a-Ga-Zn-O (cation ratio Ga:Zn = 2:1), O atom (of a hydroxyl; neighbours Ga at 1.91 Å (which has 5 O), Zn at 1.93 Å (4 O); H at 0.984 Å; 0.98 Å from the defect) at interstitial H (charge +1; as a hydroxyl; nearest metals Ga at 2.4 Å, Ga at 2.5 Å, Zn at 2.5 Å, Ga at 2.6 Å and Ga at 3.4 Å)
functional: DFT-r2SCAN
remark: not checked against measurements; a learned potential made the glass; includes a lasting rearrangement of the glass; without the cell's charged background, about 0.2 eV higher per unit of positive charge; with the core hole its sign may differ
initial-state O 1s core-level binding energy shift relative to the O average in the defect-free film: -0.08 eV
initial-state chemical shift of the O 1s XPS binding energy from the same atom's defect-free value: 0.13 eV

amorphous In-Ga-Zn oxide (In:Ga:Zn = 2:3:1), O atom (bonded to 2 In and 1 Zn; 2.91 Å from the defect) at an O vacancy (charge 0; the missing O was bonded to 3 In; nearest metals In at 1.4 Å, In at 2.1 Å, In at 2.2 Å, Ga at 3.1 Å and Zn at 3.3 Å)
functional: DFT-r2SCAN
remark: not checked against measurements; a learned potential made the glass; with the core hole its sign may differ
initial-state O 1s core-level binding energy shift relative to the O average in the defect-free film: -0.62 eV
initial-state chemical shift of the O 1s XPS binding energy from the same atom's defect-free value: -0.20 eV

amorphous Ga-Zn oxide (Ga:Zn = 5:1), O atom (bonded to 3 Ga; 3.45 Å from the defect) at an O vacancy with two H 2.7 and 4.2 Å away (charge +2; as one H on metal and a hydroxyl; the missing O was bonded to 3 Ga; the metals nearest to the vacant site are Ga at 2.0 Å, Ga at 2.1 Å, Ga at 2.4 Å, Ga at 2.8 Å and Ga at 3.4 Å)
functional: DFT-r2SCAN
remark: not checked against measurements; a learned potential made the glass; without the cell's charged background, about 0.2 eV higher per unit of positive charge; with the core hole its sign may differ
initial-state O 1s core-level binding energy shift relative to the O average in the defect-free film: 0.62 eV
initial-state chemical shift of the O 1s XPS binding energy from the same atom's defect-free value: 0.50 eV

amorphous In-Zn oxide (In:Zn = 5:1), O atom (neighbours Zn at 2.12 Å (which has 5 O), In at 2.13 Å (5 O), In at 2.14 Å (5 O), In at 2.21 Å (5 O); 2.67 Å from the defect) at interstitial H (charge -1; as H on metal; nearest metals In at 1.9 Å, In at 1.9 Å, In at 3.2 Å, In at 3.2 Å and In at 3.5 Å)
functional: DFT-r2SCAN
remark: not checked against measurements; a learned potential made the glass; usually not the lowest form at this charge; includes a lasting rearrangement of the glass; without the cell's charged background, about 0.2 eV higher per unit of positive charge; with the core hole its sign may differ
initial-state O 1s core-level binding energy shift relative to the O average in the defect-free film: 0.02 eV
initial-state chemical shift of the O 1s XPS binding energy from the same atom's defect-free value: 0.46 eV

a-Ga-Zn-O (cation ratio Ga:Zn = 1:1), O atom (bonded to 1 Ga and 2 Zn; 2.75 Å from the defect) at an O vacancy (charge +2; the missing O was bonded to 4 Zn; nearest metals Zn at 2.3 Å, Zn at 2.5 Å, Zn at 2.7 Å, Zn at 2.7 Å and Ga at 3.3 Å)
functional: DFT-r2SCAN
remark: not checked against measurements; a learned potential made the glass; without the cell's charged background, about 0.2 eV higher per unit of positive charge; with the core hole its sign may differ
initial-state O 1s core-level binding energy shift relative to the O average in the defect-free film: 0.19 eV
initial-state chemical shift of the O 1s XPS binding energy from the same atom's defect-free value: 0.52 eV

a-In-Ga-O (cation ratio In:Ga = 2:1), O atom (bonded to 2 In and 1 Ga; 2.97 Å from the defect) at an O vacancy holding two H (charge +2; as one H on metal and a hydroxyl; the missing O was bonded to 2 In and 1 Ga; nearest metals Ga at 1.9 Å, In at 2.2 Å, In at 2.2 Å, In at 3.4 Å and In at 3.7 Å)
functional: DFT-r2SCAN
remark: not checked against measurements; a learned potential made the glass; without the cell's charged background, about 0.2 eV higher per unit of positive charge; with the core hole its sign may differ
initial-state O 1s core-level binding energy shift relative to the O average in the defect-free film: -0.08 eV
initial-state chemical shift of the O 1s XPS binding energy from the same atom's defect-free value: 0.18 eV

a-In-Ga-O (cation ratio In:Ga = 1:5), O atom (bonded to 3 Ga; 3.59 Å from the defect) at an O vacancy holding one H (charge -1; as H on metal; the missing O was bonded to 1 In and 2 Ga; nearest metals In at 1.9 Å, Ga at 2.0 Å, Ga at 2.8 Å, Ga at 3.5 Å and Ga at 3.6 Å)
functional: DFT-r2SCAN
remark: not checked against measurements; a learned potential made the glass; it may ionize in a larger cell; metals trap two of the electrons, and in HSE06 such forms are almost never as stable as charge +1; without the cell's charged background, about 0.2 eV higher per unit of positive charge; with the core hole its sign may differ
initial-state O 1s core-level binding energy shift relative to the O average in the defect-free film: 0.21 eV
initial-state chemical shift of the O 1s XPS binding energy from the same atom's defect-free value: -0.10 eV

amorphous phase of In-Ga-Zn-O with 1:3:6 cation stoichiometry, O atom (bonded to 2 In and 2 Zn; 2.88 Å from the defect) at an O vacancy holding two H (charge 0; as two H on metals; the missing O was bonded to 3 In and 1 Zn; nearest metals Zn at 2.3 Å, In at 2.3 Å, In at 2.4 Å, In at 2.5 Å and In at 3.0 Å)
functional: DFT-r2SCAN
remark: not checked against measurements; a learned potential made the glass; with the core hole its sign may differ
initial-state O 1s core-level binding energy shift relative to the O average in the defect-free film: 0.33 eV
initial-state chemical shift of the O 1s XPS binding energy from the same atom's defect-free value: -0.01 eV

Ga2O3 in the amorphous phase, O atom (bonded to 3 Ga; 3.37 Å from the defect) at interstitial H (charge -1; as H on metal; nearest metals Ga at 1.6 Å, Ga at 2.3 Å, Ga at 3.0 Å, Ga at 3.1 Å and Ga at 3.2 Å)
functional: DFT-r2SCAN
remark: not checked against measurements; a learned potential made the glass; usually not the lowest form at this charge; without the cell's charged background, about 0.2 eV higher per unit of positive charge; with the core hole its sign may differ
initial-state O 1s core-level binding energy shift relative to the O average in the defect-free film: -0.16 eV
initial-state chemical shift of the O 1s XPS binding energy from the same atom's defect-free value: 0.02 eV

a-In-Ga-O (cation ratio In:Ga = 1:1), O atom (bonded to 3 In and 1 Ga; to 3 In without the defect; 2.85 Å from the defect) at interstitial H (charge +1; as a hydroxyl; nearest metals Ga at 2.5 Å, In at 2.6 Å, Ga at 2.6 Å, Ga at 2.7 Å and In at 2.8 Å)
functional: DFT-r2SCAN
remark: not checked against measurements; a learned potential made the glass; includes a lasting rearrangement of the glass; without the cell's charged background, about 0.2 eV higher per unit of positive charge; with the core hole its sign may differ
initial-state O 1s core-level binding energy shift relative to the O average in the defect-free film: 0.40 eV
initial-state chemical shift of the O 1s XPS binding energy from the same atom's defect-free value: 0.93 eV

amorphous phase of In-Ga-Zn-O with 4:1:1 cation stoichiometry, O atom (bonded to 2 In and 2 Zn; 2.94 Å from the defect) at an O vacancy (charge +2; the missing O was bonded to 3 In and 2 Zn; nearest metals In at 2.3 Å, Zn at 2.5 Å, In at 2.5 Å, Zn at 2.5 Å and In at 2.6 Å)
functional: DFT-r2SCAN
remark: not checked against measurements; a learned potential made the glass; includes a lasting rearrangement of the glass; without the cell's charged background, about 0.2 eV higher per unit of positive charge; with the core hole its sign may differ
initial-state O 1s core-level binding energy shift relative to the O average in the defect-free film: 0.61 eV
initial-state chemical shift of the O 1s XPS binding energy from the same atom's defect-free value: 0.35 eV

amorphous InGaZnO4, O atom (bonded to 2 Ga and 2 Zn; 3.76 Å from the defect) at an O vacancy with one H 2.4 Å away (charge -1; as H on metal; the missing O was bonded to 3 In and 1 Ga; the metals nearest to the vacant site are Ga at 1.4 Å, In at 1.9 Å, In at 2.1 Å, In at 2.5 Å and Ga at 3.4 Å)
functional: DFT-r2SCAN
remark: not checked against measurements; a learned potential made the glass; it may ionize in a larger cell; metals trap two of the electrons, and in HSE06 such forms are almost never as stable as charge +1; without the cell's charged background, about 0.2 eV higher per unit of positive charge; with the core hole its sign may differ
initial-state O 1s core-level binding energy shift relative to the O average in the defect-free film: -0.07 eV
initial-state chemical shift of the O 1s XPS binding energy from the same atom's defect-free value: 0.09 eV

amorphous phase of In-Ga-Zn-O with 3:1:1 cation stoichiometry, O atom (bonded to 3 In and 1 Zn; 3.07 Å from the defect) at an O vacancy holding one H (charge +1; as H on metal; the missing O was bonded to 3 In and 1 Zn; nearest metals In at 2.1 Å, In at 2.2 Å, Zn at 2.2 Å, In at 2.4 Å and Ga at 2.9 Å)
functional: DFT-r2SCAN
remark: not checked against measurements; a learned potential made the glass; without the cell's charged background, about 0.2 eV higher per unit of positive charge; with the core hole its sign may differ
initial-state O 1s core-level binding energy shift relative to the O average in the defect-free film: -0.39 eV
initial-state chemical shift of the O 1s XPS binding energy from the same atom's defect-free value: -0.06 eV

a-In-Zn-O (cation ratio In:Zn = 2:1), O atom (bonded to 2 In and 2 Zn; 3.75 Å from the defect) at an O vacancy holding two H (charge +2; as one H on metal and a hydroxyl; the missing O was bonded to 4 In; nearest metals In at 1.9 Å, In at 2.0 Å, In at 2.4 Å, In at 2.6 Å and In at 3.3 Å)
functional: DFT-r2SCAN
remark: not checked against measurements; a learned potential made the glass; includes a lasting rearrangement of the glass; without the cell's charged background, about 0.2 eV higher per unit of positive charge; with the core hole its sign may differ
initial-state O 1s core-level binding energy shift relative to the O average in the defect-free film: 0.43 eV
initial-state chemical shift of the O 1s XPS binding energy from the same atom's defect-free value: 0.01 eV

amorphous phase of In-Ga-Zn-O with 2:1:3 cation stoichiometry, O atom (bonded to 1 In and 2 Zn; to 1 In, 1 Ga and 2 Zn without the defect; 3.53 Å from the defect) at an O vacancy holding one H (charge -1; as H on metal; the missing O was bonded to 2 In and 1 Ga; nearest metals In at 1.9 Å, Ga at 1.9 Å, In at 2.4 Å, Zn at 2.6 Å and Zn at 3.3 Å)
functional: DFT-r2SCAN
remark: not checked against measurements; a learned potential made the glass; it may ionize in a larger cell; metals trap two of the electrons, and in HSE06 such forms are almost never as stable as charge +1; without the cell's charged background, about 0.2 eV higher per unit of positive charge; with the core hole its sign may differ
initial-state O 1s core-level binding energy shift relative to the O average in the defect-free film: -1.01 eV
initial-state chemical shift of the O 1s XPS binding energy from the same atom's defect-free value: -0.33 eV

amorphous phase of In-Ga-Zn-O with 5:1:6 cation stoichiometry, O atom (bonded to 3 In and 1 Zn; 2.62 Å from the defect) at interstitial H (charge -1; as H on metal; nearest metals Zn at 1.6 Å, Zn at 1.9 Å, In at 2.0 Å, Zn at 2.2 Å and In at 3.4 Å)
functional: DFT-r2SCAN
remark: not checked against measurements; a learned potential made the glass; usually not the lowest form at this charge; without the cell's charged background, about 0.2 eV higher per unit of positive charge; with the core hole its sign may differ
initial-state O 1s core-level binding energy shift relative to the O average in the defect-free film: 0.07 eV
initial-state chemical shift of the O 1s XPS binding energy from the same atom's defect-free value: -0.18 eV

a-In-Zn-O (cation ratio In:Zn = 1:5), O atom (bonded to 2 In and 2 Zn; 3.40 Å from the defect) at an O vacancy holding one H (charge -1; as H on metal; the missing O was bonded to 1 In and 3 Zn; nearest metals Zn at 1.6 Å, Zn at 1.9 Å, In at 2.1 Å, Zn at 2.5 Å and Zn at 3.1 Å)
functional: DFT-r2SCAN
remark: not checked against measurements; a learned potential made the glass; it may ionize in a larger cell; metals trap two of the electrons, and in HSE06 such forms are almost never as stable as charge +1; without the cell's charged background, about 0.2 eV higher per unit of positive charge; with the core hole its sign may differ
initial-state O 1s core-level binding energy shift relative to the O average in the defect-free film: 0.25 eV
initial-state chemical shift of the O 1s XPS binding energy from the same atom's defect-free value: -0.07 eV

amorphous In-Zn oxide (In:Zn = 1:1), O atom (bonded to 2 In and 2 Zn; 3.78 Å from the defect) at interstitial H (charge -1; as a hydroxyl; nearest metals In at 2.5 Å, In at 2.7 Å, In at 2.8 Å, In at 2.8 Å and In at 3.1 Å)
functional: DFT-r2SCAN
remark: not checked against measurements; a learned potential made the glass; it may ionize in a larger cell; metals trap two of the electrons, and in HSE06 such forms are almost never as stable as charge +1; without the cell's charged background, about 0.2 eV higher per unit of positive charge; with the core hole its sign may differ
initial-state O 1s core-level binding energy shift relative to the O average in the defect-free film: -0.24 eV
initial-state chemical shift of the O 1s XPS binding energy from the same atom's defect-free value: -0.44 eV

a-In-Ga-O (cation ratio In:Ga = 1:2), O atom (bonded to 1 In and 2 Ga; 1.94 Å from the defect) at interstitial H (charge -1; as a hydroxyl; nearest metals Ga at 2.3 Å, In at 2.5 Å, In at 2.5 Å, In at 2.8 Å and Ga at 3.1 Å)
functional: DFT-r2SCAN
remark: not checked against measurements; a learned potential made the glass; metals trap two of the electrons, and in HSE06 such forms are almost never as stable as charge +1; includes a lasting rearrangement of the glass; without the cell's charged background, about 0.2 eV higher per unit of positive charge; with the core hole its sign may differ
initial-state O 1s core-level binding energy shift relative to the O average in the defect-free film: -0.14 eV
initial-state chemical shift of the O 1s XPS binding energy from the same atom's defect-free value: 0.04 eV

a-In-Zn-O (cation ratio In:Zn = 1:2), O atom (bonded to 3 In and 1 Zn; 2.86 Å from the defect) at interstitial H (charge +1; as a hydroxyl; nearest metals Zn at 2.3 Å, Zn at 2.4 Å, Zn at 2.5 Å, In at 2.6 Å and Zn at 2.7 Å)
functional: DFT-r2SCAN
remark: not checked against measurements; a learned potential made the glass; includes a lasting rearrangement of the glass; without the cell's charged background, about 0.2 eV higher per unit of positive charge; with the core hole its sign may differ
initial-state O 1s core-level binding energy shift relative to the O average in the defect-free film: -0.08 eV
initial-state chemical shift of the O 1s XPS binding energy from the same atom's defect-free value: 0.00 eV

a-Ga-Zn-O (cation ratio Ga:Zn = 1:2), O atom (bonded to 1 Ga and 3 Zn; 2.63 Å from the defect) at an O vacancy (charge 0; the missing O was bonded to 1 Ga and 3 Zn; nearest metals Zn at 1.6 Å, Zn at 1.7 Å, Ga at 1.8 Å, Zn at 2.3 Å and Zn at 3.5 Å)
functional: DFT-r2SCAN
remark: not checked against measurements; a learned potential made the glass; with the core hole its sign may differ
initial-state O 1s core-level binding energy shift relative to the O average in the defect-free film: 0.70 eV
initial-state chemical shift of the O 1s XPS binding energy from the same atom's defect-free value: 0.20 eV

amorphous In-Ga-Zn oxide (In:Ga:Zn = 1:4:1), O atom (bonded to 1 In and 2 Ga; 3.48 Å from the defect) at an O vacancy (charge +2; the missing O was bonded to 2 Ga and 1 Zn; nearest metals Ga at 2.0 Å, Ga at 2.3 Å, Ga at 2.6 Å, Zn at 2.7 Å and In at 3.4 Å)
functional: DFT-r2SCAN
remark: not checked against measurements; a learned potential made the glass; includes a lasting rearrangement of the glass; without the cell's charged background, about 0.2 eV higher per unit of positive charge; with the core hole its sign may differ
initial-state O 1s core-level binding energy shift relative to the O average in the defect-free film: 0.31 eV
initial-state chemical shift of the O 1s XPS binding energy from the same atom's defect-free value: 0.37 eV

amorphous phase of In-Ga-Zn-O with 3:2:1 cation stoichiometry, O atom (bonded to 2 In and 1 Ga; 3.22 Å from the defect) at interstitial H (charge +1; as a hydroxyl; nearest metals Ga at 2.4 Å, Ga at 2.6 Å, Ga at 2.6 Å, In at 2.6 Å and In at 2.9 Å)
functional: DFT-r2SCAN
remark: not checked against measurements; a learned potential made the glass; without the cell's charged background, about 0.2 eV higher per unit of positive charge; with the core hole its sign may differ
initial-state O 1s core-level binding energy shift relative to the O average in the defect-free film: -0.21 eV
initial-state chemical shift of the O 1s XPS binding energy from the same atom's defect-free value: 0.16 eV

amorphous phase of In-Ga-Zn-O with 2:1:2 cation stoichiometry, O atom (bonded to 2 In and 1 Zn; 3.45 Å from the defect) at an O vacancy (charge 0; the missing O was bonded to 1 In, 1 Ga and 1 Zn; nearest metals Ga at 1.6 Å, In at 1.6 Å, Zn at 2.0 Å, In at 3.3 Å and Zn at 3.4 Å)
functional: DFT-r2SCAN
remark: not checked against measurements; a learned potential made the glass; with the core hole its sign may differ
initial-state O 1s core-level binding energy shift relative to the O average in the defect-free film: -0.66 eV
initial-state chemical shift of the O 1s XPS binding energy from the same atom's defect-free value: -0.02 eV